DFT results

Crystal & Space group & Theory & Result & measured \\
\hline
lead bismuth oxide (PbBi2O4) & No. 36 & HSE06 & calculated Eg 2.7 eV & - \\
yttrium nickel iodide (Y6NiI10) & No. 2 & an independent-particle absorption spectrum (r²SCAN+rVV10, shifted to HSE06's gap) & Δn at 589 nm 0.333; refractive index at 589 nm 2.15; calculated offset of the absorption edge above Eg 0.13 eV & - \\
MgPdAg2 & P4/mmm & PBEsol & magnetic moment 0.0 μB/atom & - \\
indium titanium nitride (InTi4N3) & No. 166 & r²SCAN & V/N 12 Å^3/atom & - \\
catangasite (Ca3Ga3TaSi2O14) & - & r²SCAN, for one domain at 0 K & unsigned longitudinal piezoelectric modulus d in the c direction 0.0 pC/N & - \\
Ti3Sn4Ge2F24 & P21/c & rev-vdW-DF2, an upper bound & energy gain from the polar distortion 0.0 meV atom⁻¹; ferroelectric switching barrier 0.0 meV atom⁻¹ & - \\
Cs2NaSc3Hf2S10 & No. 8 & r²SCAN+rVV10 & ΔHf -2.0 eV/atom & - \\
intermetallic MgTiRhGa & No. 216 & r²SCAN+rVV10 & static εr 37 & - \\
mercury niobium oxide (Hg2Nb4O5) & No. 123 & r²SCAN & density 8.20 g/cc; E_hull (compound itself excluded from the hull) 107 meV atom⁻¹; crystal binding energy relative to isolated atoms 5.59 eV/atom; Fermi-level density of states 0.31 per eV per atom & - \\
CdZnOF2 & No. 5 & rev-vdW-DF2 & V/N 13 Å^3/atom & - \\
magnesium scandium sulfide (Mg2ScS3) & No. 12 & r²SCAN & ΔHf -1.7 eV/atom & - \\
alpha-PbO2-type GeO2 & No. 60 & HSE06 & calculated direct band gap 3.98 eV & GeO2 (rutile, P42/mnm): optical gap = 5.35 eV (direct-allowed transition) \\
Ra2LaI2Br5 & No. 11 & r²SCAN+rVV10 & V/N 36 Å^3/atom & - \\
(H3O)GeCl3 & R3 & r²SCAN+D4 & V/N 20 Å^3/atom & - \\
farringtonite Mg3(PO4)2 & - & HSE06 & calculated direct band gap 7.15 eV & - \\
LiNbWO6 & P3 & PBEsol & magnetic moment 0.0 μB/atom & - \\